Simulation summary

crystal, symmetry, system, theory, result
Fe3Co3Ni, I4mm, -2.4% biaxial strain in the (110) plane, DFT-HSE06, calculated band gap E_g 0.00 eV
GaSc3N3As, P3m1, at the lattice parameters of GaIn3N3As, SevenNet-l3i5 (machine-learned potential), isotropic shear modulus μ (Hill approximation) 22.93 GPa; VRH Young's modulus 62.91 GPa; C11 115.0 GPa; C12 55.10 GPa; C13 74.03 GPa; C33 99.43 GPa